DFT results

We ran DFT (PBEsol) on the band of the Hf-N stretch of N bonded to two C and Hf (one mode per cell) at the reacting site after the step (O)2Hf(NEtMe)2* + H2O → (O)2Hf(NEtMe)(OH)* + HNEtMe (earlier: Hf(NEtMe)4 binds at O-H and loses NEtMe as HNEtMe, then the grafted group loses NEtMe as HNEtMe to another O-H) on amorphous SiO2 with 4.1 OH/nm² (supercell cross-section 1.5 nm²) (remark: one small patch, and a learned potential made the glass; the product may have lower forms) and found that its mean internuclear distance r of the bonds taking part in the stretch is 1.996 Å.